When Y-doped monoclinic Hf0.5Zr0.5O2 (P21/c) with Y on 6.25% of cation sites and charge-compensating vacancies on 1.56% of O sites (clamped to the polar phase's (111) plane at 0% biaxial strain, in its own lowest orientation, one quasi-random Hf15Zr15Y2O63 cell) is calculated with DFT (PBEsol) (remark: not checked against measurements; the monoclinic phase is strongly distorted), the shortest edge of the pseudocubic cell is 5.092 Å, the middle edge of the pseudocubic cell is 5.185 Å and the longest edge of the pseudocubic cell is 5.378 Å. We ran DFT (r2SCAN) on antipolar orthorhombic Pbca Hf0.5Zr0.5O2 with a silicon cation fraction of 3.12% (stress-free, one quasi-random Zr16Hf15SiO64 cell) (remark: not checked against measurements) and found that its shortest edge of the pseudocubic cell is 5.015 Å, its middle edge of the pseudocubic cell is 5.080 Å and its longest edge of the pseudocubic cell is 5.232 Å. When In-doped monoclinic HfO2 (P21/c) with In on 18.8% of cation sites and charge-compensating vacancies on 4.69% of O sites (stress-free, one quasi-random Hf26In6O61 cell) is calculated with r2SCAN+rVV10 (remark: not checked against measurements), the shortest edge of the pseudocubic cell is 5.142 Å, the middle edge of the pseudocubic cell is 5.163 Å and the longest edge of the pseudocubic cell is 5.292 Å. When antipolar orthorhombic (Pbca) HfO2 with Y on 12.5% of the cation sites and compensating vacancies on 3.12% of the O sites, with the dopants filling adjacent cation planes in turn, normal to the polar phase's a axis (stress-free, Hf28Y4O62 cell) is calculated with DFT (r2SCAN), the shortest edge of the pseudocubic cell is 5.067 Å, the middle edge of the pseudocubic cell is 5.107 Å and the longest edge of the pseudocubic cell is 5.245 Å. When Y,Ti-codoped t-HfO2 (P42/nmc) with 12.5% Y and 6.25% Ti on the cation sublattice and 3.12% of O sites vacant for charge compensation (stress-free, one quasi-random Hf26Y4Ti2O62 cell) is calculated with hybrid DFT (HSE06) (remark: not checked against measurements; the tetragonal cell is distorted, and is tetragonal only on average), the shortest edge of the pseudocubic cell is 5.084 Å, the middle edge of the pseudocubic cell is 5.122 Å and the longest edge of the pseudocubic cell is 5.130 Å. We ran DFT-LDA on tetragonal (P42/nmc) ZrO2 with Fe on 12.5% of the cation sites and compensating vacancies on 3.12% of the O sites (stress-free, one quasi-random Zr28Fe4O62 cell) (remark: not checked against measurements; the tetragonal cell is distorted, and is tetragonal only on average) and found that its shortest edge of the pseudocubic cell is 5.020 Å, its middle edge of the pseudocubic cell is 5.057 Å and its longest edge of the pseudocubic cell is 5.093 Å. When monoclinic (P21/c) Hf0.5Zr0.5O2 with La on 3.12% of the cation sites, Y on 3.12% of the cation sites and compensating vacancies on 1.56% of the O sites (stress-free, one quasi-random Hf15Zr15LaYO63 cell) is calculated with DFT-LDA (remark: not checked against measurements), the shortest edge of the pseudocubic cell is 5.088 Å, the middle edge of the pseudocubic cell is 5.183 Å and the longest edge of the pseudocubic cell is 5.246 Å. We ran DFT (PBEsol) on tetragonal (P42/nmc) ZrO2 with Y on 12.5% of the cation sites and compensating vacancies on 3.12% of the O sites (clamped to the polar phase's (001) plane at +2% biaxial strain, in its own lowest orientation, one quasi-random Zr28Y4O62 cell) (remark: not checked against measurements; the tetragonal cell is distorted, and is tetragonal only on average) and found that its shortest edge of the pseudocubic cell is 5.071 Å, its middle edge of the pseudocubic cell is 5.191 Å and its longest edge of the pseudocubic cell is 5.374 Å. When polar orthorhombic (Pca21) Hf0.5Zr0.5O2 with Ca on 3.12% of the cation sites and compensating vacancies on 1.56% of the O sites (clamped to the polar phase's (001) plane at +1% biaxial strain, in its own lowest orientation, one quasi-random Zr16Hf15CaO63 cell) is calculated with DFT (PBEsol) (remark: not checked against measurements), the shortest edge of the pseudocubic cell is 5.015 Å, the middle edge of the pseudocubic cell is 5.089 Å and the longest edge of the pseudocubic cell is 5.297 Å. We ran DFT (r2SCAN) on monoclinic (P21/c) Hf0.5Zr0.5O2 with Ce on 12.5% of the cation sites (stress-free, one quasi-random Hf14Zr14Ce4O64 cell) and found that its shortest edge of the pseudocubic cell is 5.201 Å, its middle edge of the pseudocubic cell is 5.227 Å and its longest edge of the pseudocubic cell is 5.382 Å. We ran DFT (PBEsol) on monoclinic HfO2, space group P21/c, with Ce substituted on 12.5% of the cation sublattice (stress-free, one quasi-random Hf28Ce4O64 cell) and found that its shortest edge of the pseudocubic cell is 5.164 Å, its middle edge of the pseudocubic cell is 5.210 Å and its longest edge of the pseudocubic cell is 5.329 Å. When m-HfO2 (space group P21/c) with substitutional Y at 12.5% and Ge at 6.25% of cation sites plus charge-compensating vacancies at 3.12% of O sites (stress-free, one quasi-random Hf26Y4Ge2O62 cell) is calculated with DFT (r2SCAN) (remark: not checked against measurements), the shortest edge of the pseudocubic cell is 5.168 Å, the middle edge of the pseudocubic cell is 5.174 Å and the longest edge of the pseudocubic cell is 5.313 Å. We ran DFT (r2SCAN) on tetragonal P42/nmc Hf0.5Zr0.5O2 with Al substituting 6.25% of the cation sites and charge-compensating vacancies on 1.56% of the O sites (stress-free, one quasi-random Hf15Zr15Al2O63 cell) (remark: not checked against measurements; the tetragonal cell is distorted, and is tetragonal only on average; the atoms moved further after the cell was relaxed, which leaves some stress) and found that its shortest edge of the pseudocubic cell is 5.060 Å, its middle edge of the pseudocubic cell is 5.065 Å and its longest edge of the pseudocubic cell is 5.207 Å. We ran DFT (r2SCAN) on antipolar orthorhombic (Pbca) HfO2 with Al on 6.25% of the cation sites and compensating vacancies on 1.56% of the O sites, with the dopants filling adjacent cation planes in turn, normal to the polar phase's b axis (stress-free, Hf30Al2O63 cell) (remark: not checked against measurements) and found that its shortest edge of the pseudocubic cell is 4.999 Å, its middle edge of the pseudocubic cell is 5.035 Å and its longest edge of the pseudocubic cell is 5.202 Å. When tetragonal (P42/nmc) ZrO2 with Ce on 12.5% of the cation sites, with the dopants filling adjacent cation planes in turn, normal to the polar phase's a axis (stress-free, Zr28Ce4O64 cell) is calculated with DFT (PBEsol), the shortest edge of the pseudocubic cell is 5.109 Å, the middle edge of the pseudocubic cell is 5.109 Å and the longest edge of the pseudocubic cell is 5.210 Å. When tetragonal (P42/nmc) Hf0.5Zr0.5O2 with Mg on 3.12% of the cation sites, compensating vacancies on 1.56% of the O sites and uncompensated vacancies on 3.12% of the O sites (stress-free, one quasi-random Zr16Hf15MgO61 cell) is calculated with hybrid DFT (HSE06) (remark: not checked against measurements; the tetragonal cell is distorted, and is tetragonal only on average), the shortest edge of the pseudocubic cell is 5.072 Å, the middle edge of the pseudocubic cell is 5.081 Å and the longest edge of the pseudocubic cell is 5.165 Å.